{"formula": "Nb2ZrHf2N5", "sg": "I4mm, tetragonal", "xc": "r²SCAN", "density of states within about 0.2 eV of the Fermi energy [states/eV per atom]": 0.345}
{"formula": "Cu2NiRu", "sg": "P4/mmm, tetragonal", "case": "under 6 GPa pressure", "xc": "GGA-PBE", "density of states within about 0.2 eV of the Fermi energy [states/eV per atom]": 1.230}